Simulation summary

The etch step CH3F(g) → CH3 (on 1 Si) + F (on 1 Si) (CH3F breaking its C-F bond) on dimer-reconstructed clean (100) surface of silicon, p(2×2) with buckled dimers (1.18 nm² supercell) was studied in RPBE//r2SCAN+rVV10 (remark: not checked against measurements), where its intrinsic barrier from the adsorbed state equals 0.24 eV, its ΔE_TS (relative to the separated reactants) equals 0.34 eV, its reverse barrier equals 3.43 eV and its overall barrier (largest rise from any state to a later one) equals 0.34 eV.